Calculated properties

amorphous SiO2 with 4.1 OH per nm², carrying the product of O-H* + MoOCl4 → O-MoOCl3* + HCl, reaction MoOCl3* + H2 → MoHCl3(OH)*, 1.45 nm² cell, gas at 10 Pa by transition-state theory on HSE06-D3(BJ)//r2SCAN+rVV10 (remark: not checked against measurements; one patch of a glass that a learned potential made; the slab has a lower form; with estimated vibrations) -> decadic logarithm of the rate coefficient in s⁻¹ for reaction out of the adsorbed state at 250 °C -12.0
NH2/NH-terminated amorphous Si3N4 (4.3 NH2/nm², 4.3 NH/nm²), reaction [C5H7O2]* + RuCp2 → C5H5* + [C5H7O2]Ru(C5H5) (RuCp2 = bis(cyclopentadienyl)ruthenium) at a full inhibitor layer of acetylacetone (enol) (bound by Hacac + NH2* → C5H7O2* + NH3; 3.4 per nm²), 1.16 nm² periodic slab, gas held at 10 Pa by transition-state theory on rev-vdW-DF2//r2SCAN+rVV10 (remark: not checked against measurements; from a constrained structure, not a true saddle; its edge-sharing tetrahedra may be unusually reactive; one patch of a glass that a learned potential made; the slab has a lower form; with estimated vibrations) -> decadic logarithm of the rate coefficient in s⁻¹ for reaction out of the adsorbed state at 250 °C -54.1